CCSD(T)//ωB97X-D3(BJ) predicts that the gas-phase dissociation EtSH → CH3CH2S + H (parent molecule: ethanethiol) (remark: not checked against measurements) has a BDE(0 K) of 3.67 eV.
r2SCAN on r2SCAN+rVV10 geometries predicts that reacted acetic acid (inserted into a surface Si-Si bond) on OH- and H-passivated Si(100)-2×1 (one of each per dimer, OH lining one side of the row and H the other) (adsorbed at a surface density of 0.85 × 10¹⁴ per cm²) (remark: other products may be lower) has an adsorbate-induced vacuum level shift relative to the adsorbate-free surface of -0.32 eV.
detailed balance with unit sticking on r2SCAN+rVV10//rev-vdW-DF2 predicts that cyclo[CH(SiCl3)CHCHCHCH]* on Co/Si-terminated CoSi2(110) (remark: the same calculation in rev-vdW-DF2 missed its lab check on binding energies) has a log10 k_des(200 °C) in s⁻¹ of 0.9, a log10 k_des(300 °C) in s⁻¹ of 4.2 and a log10 k_des(400 °C) in s⁻¹ of 6.4.
r2SCAN predicts that a C interstitial defect (C_i) in monoclinic hafnium oxide (defect charge +1, C1 point symmetry) has an average C–O bond length over 2 bonds to the defect C of 1.426 Å and a total spin moment m_spin of 1 μ_B.
r2SCAN gives the Σ99 (7 7 10)[1-10] symmetric tilt grain boundary in bcc Ta (remark: not checked against measurements; may depend on the cell's size) a W_sep of 4.62 J m-2.
ωB97M-V//r2SCAN+rVV10 gives p-toluidine adsorbed on amorphous SiO2 with 4.1 OH per nm² (1.45 nm² cell) (remark: not checked against measurements; one patch of a glass that a learned potential made; the slab has a lower form) a molecular adsorption energy (negative if bound) of -1.18 eV.
harmonic transition-state theory on optB88-vdW//rev-vdW-DF2 gives SiH* dissociation into H* and Si* on O-covered Mo(110) (10.7 O atoms nm⁻²) (slab area 1.12 × 10⁻¹⁴ cm² per cell) (remark: the same calculation in rev-vdW-DF2 missed its lab check on clean surfaces' barriers; the layer rearranges into a lower form than its reference; the layer has a lower arrangement that the search missed; the barrier may be far too high, as the path may not begin at the reactant's lowest pose; the layer rearranges into a higher form than its reference, and a lower one may exist; the saddle is mainly another motion than the bond's breaking) a lg(k_rev/s⁻¹) at 300 °C, site-normalised, unit coverages of 9.7.
r2SCAN predicts that Co on In's site in ZnInGaO4 (R3m) (ordered model, neutral) has a Co–O distance to the 3 nearest O neighbors of 1.99 Å, a Co–O bond-stretching force constant (3 nearest O neighbours) of 3.3 eV/Å², a d(Co–O) for the 4th–6th nearest O atoms of 1.99 Å and a k_stretch(Co–O) for the 4th–6th nearest O of 3.0 eV/Å².
B2GP-PLYP-D3(BJ)//ωB97X-D3(BJ) predicts that the gas-phase dissociative electron attachment e⁻ + MoO2Cl(NEtMe) → MoO2Cl + NEtMe⁻ (remark: not checked against measurements) has a thermochemical threshold at 0 K of 3.33 eV.
r2SCAN gives monoclinic P21/c ZrO2 doped with 6.25% Si on the cation sites (fully relaxed, single Zr30Si2O64 SQS) (remark: not checked against measurements) a min(a_pc, b_pc, c_pc) of 5.151 Å, an intermediate pseudocubic lattice constant of 5.188 Å and a longest edge of the pseudocubic cell of 5.379 Å.
rev-vdW-DF2 predicts that the loss of one H atom from adsorbed CH3CCHC(CH3)O to the Co/Si-terminated CoSi(100) surface, leaving CH3CCHC(CH2)O* and H* (remark: this method missed its lab check) has an activation barrier relative to the adsorbed reactant of 0.53 eV.
B2GP-PLYP-D3(BJ)//ωB97X-D3(BJ) gives the I⁻ + CoOI⁺ (rearranged) ion-pair channel of gas-phase CoOI2 under electron impact (remark: not checked against measurements; a ground state's spin is unsure) a thermochemical threshold at 0 K of 7.57 eV.